Computed values

According to the study of doping limits (r²SCAN+rVV10, against HSE06's band edges), RbSrSb [P4/nmm] has a VBM-referenced Fermi energy at the hole-doping limit of 1.01 eV and an n-type doping limit below the conduction band minimum of -0.31 eV.
At the r2SCAN level, Li4Ag5CuCd4In8Ga2S24 [P-4] shows a net spin moment of 0.00 μB/atom.